Simulation summary

With PBEsol, we obtain for ordered In$_{0.5}$Ga$_{0.5}$P (No. 8) (at a pressure of 1 GPa) a cell volume per atom of 22.3 A^3/atom.